zirconium disilicide (Cmcm), Pt impurity, Δμi ≤ 0 and vacancy E_f ≥ 0 as the only bounds on the rich limits, no limits from other compounds by PBEsol on r2SCAN geometries (remark: not checked against measurements) → equilibrium activation energy for diffusion by the interstitial mechanism, relative to its most stable site (Zr-rich limit) 4.05 eV, equilibrium activation energy for diffusion by the interstitial mechanism, relative to its most stable site (Si-rich limit) 2.91 eV
third intermediate along the hydrolysis pathway of SiO2 in water, modeled as Si-O bond cleavage in the Si(OH)2F-OSiH3 cluster, 2 further explicit waters, in pure water, associative path; at this point: adduct by ωB97M-V/SMD//B3LYP-D4 → Wiberg index of the scissile Si–O bond to the leaving group 0.38, IAO charge on the central Si atom 1.93 e, IAO atomic charge on the departing O atom -0.85 e
N at the Σ11 (113)[1-10] symmetric tilt grain boundary in fcc Au, most stable interstitial site, one solute atom per 0.71 nm² by r2SCAN (remark: this method missed its lab check) → segregation energy from interstitial solution in bulk gold (negative when the solute is bound) -0.36 eV
rutile tin dioxide (P42/mnm), point defect Be_Sn, 1E20 defects/cm3 of charge -2, Be relaxes away from the ideal site, no phonon scattering by carriers, direction-averaged by HSE06 (partly with r2SCAN force constants) + T-matrix and Boltzmann transport (remark: the same calculation in r2SCAN missed its lab check on dopants that give free carriers) → κ_lat at 300 K with the defects modeled as pure mass disorder 40.5 W/(m K)
reaction 2 Ni(iPr-dad)2(g) + 3/2 SiHCl3(g) → Ni2Si(s) + 2 iPr-dad(g) + 1/2 SiCl4(g) + 2 CH3CHCH2(g) + 2 CH2CCH2(g) + 4 HCN(g) + 7/2 H2(g) + 5/2 HCl(g), iPr-dad: 1,4-diisopropyl-1,4-diazabutadiene by RPBE//rev-vdW-DF2 (remark: this method missed its lab check, putting depositions too far uphill) → ΔEel for the reaction 9.04 eV, ΔrG at 200 °C, pi = 1 bar for every gas -2.68 eV, ΔrG at 300 °C, pi = 1 bar for every gas -4.77 eV, ΔrG at 400 °C, pi = 1 bar for every gas -6.87 eV
AgCl(100) surface, reaction Ag(py)* + Cl* → Ag vacancy + AgCl(py)(g) (py = pyridine) at a top Ag atom (originally bonded to 4 Cl), 1.81 nm² surface cell by ωB97M-V//r2SCAN+rVV10 (remark: not checked against measurements; the whole slab distorted, so it may not be the real surface) → energy to desorb the etch product 2.68 eV
Q³ α-cristobalite SiO2(101) surface (4.9 SiOH nm⁻²), band of the symmetric Si-C stretch of CH3 bonded to Si (mixed with the symmetric Si-O stretch of O bonded to two Si; one mode per cell) at the reacting site before the step O-SiMe3* + GaMe3 → O-GaMe2* + SiMe4 (earlier: SiMe3(NMe2) binds at O-H and loses NMe2 as HNMe2), cell area 1.6 nm² by rev-vdW-DF2 (remark: such values missed their lab check in r2SCAN+rVV10; less sure, as it couples to atoms that were held) → harmonic frequency 579 cm^-1
bare CoO(100), reaction Co* + ZrCl4(g) → [1 Zr in Co's place, with 2 Cl adsorbed]* + CoCl2(g) at a top Co atom (originally bonded to 5 O), 1.42 nm² cell by rev-vdW-DF2//r2SCAN+rVV10 (remark: not checked against measurements; its electronic state is in doubt) → reaction energy of the conversion -1.80 eV
amorphous Si3N4 surface with 4.3 F/nm² and 4.3 NH/nm², etch step (*N)3SiF + H(g) → (*N)2SiF• + *NH (H• breaking the Si-N back bond, from the N side), initial bond lengths at the reacting Si: Si–F 1.58, Si–N 1.73, 1.77 and 1.80 Å, cleaved bond 1.73 Å, 1.16 nm² supercell by r2SCAN+rVV10 (remark: one patch of a glass that a learned potential made; one site of one small amorphous model; the saddle covers only a later part of the step; the surface is metastable, as it has a lower form) → ΔE_ZPE, adsorbed reactant to TS 0.17 eV, zero-point energy correction to the TS energy with respect to the isolated reactants 0.27 eV
molybdenum monocarbide (P-6m2), vacancy-assisted Ni migration, substituting for C, as a complex with a vacant C site by PBEsol on r2SCAN geometries (remark: not checked against measurements) → vacancy–solute binding energy, positive for attraction 0.27 eV
α-quartz germanium dioxide, (N_O–H_i) defect complex, charge 0, atom: O with 2 Ge at 1.76 to 1.77 Å, 2.2 Å from the defect by HSE06 ΔSCF on r2SCAN geometries (remark: such values missed their lab check) → O 1s XPS chemical shift relative to the defect-free host 0.14 eV
4H-silicon carbide, (Sc_Si–Si_C) defect complex, 4H polytype, charge +3, on the Si site with 4 C at 1.88 to 1.89 Å and the C site with 4 Si at 1.89 Å, atom: C with 5 Si at 1.91 to 2.00 Å, 1.9 Å from the defect by PBEsol ΔSCF on r2SCAN geometries (remark: such values missed their lab check) → C 1s BE shift referenced to the same crystallographic site in the pristine host 2.00 eV, C 1s binding energy minus its site-averaged value in the defect-free lattice 2.02 eV
Ge vacancy near the GeO2/Ge(001) interface, 7.9 Å into Ge from interface 1, 4-fold Ge-coordinated site by HSE06 (remark: one site in one model) → spin-only total magnetic moment of the supercell, charge state -4 0.00 μ_B, shortest Ge-Ge distance across the vacancy in charge state -4 3.00 angstrom
surface step Si3H8* + Br* → SiH3SiH2SiH2* + HBr* on Si-terminated tetragonal MoSi2(112) with 6.5 Br per nm² already adsorbed, surface cell area 1.24 nm² by optB88-vdW//rev-vdW-DF2 (remark: the same calculation in rev-vdW-DF2 missed its lab check on clean surfaces' barriers; the surface itself rearranges; the layer has a lower arrangement that the search missed; the barrier may be too high, as the path starts above the reactants' lowest state; the layer rearranges into a higher form than its reference, and a lower one may exist) → activation barrier from reactants adsorbed at infinite separation 2.56 eV
restructured a-Al2O3 with OH groups after adsorption of 0.9 HCl molecules per nm², 1.11 nm² surface cell by RPBE//r2SCAN+rVV10 (remark: a rebuilt layer, which a real surface needn't reach; one patch of a glass that a learned potential made) → change in the vacuum level from the unmodified surface, with potentials aligned deep in the slab 0.18 eV
amorphous In-Ga-Zn oxide (In:Ga:Zn = 1:2:1), Zn atom (bonded to 5 O; to 4 O without the defect; 3.91 Å from the defect) at an O vacancy (charge +2; the missing O was bonded to 2 Ga and 2 Zn; nearest metals Ga at 2.1 Å, Zn at 2.2 Å, Zn at 2.5 Å, Ga at 2.6 Å and Ga at 3.4 Å) by r2SCAN (remark: not checked against measurements; a learned potential made the glass; without the cell's charged background, about 0.2 eV higher per unit of positive charge; with the core hole its sign may differ) → initial-state Zn 1s binding energy relative to the average for zinc in the defect-free film 0.39 eV, initial-state contribution to the Zn 1s binding energy shift, referenced to the same atom with no defect present 0.26 eV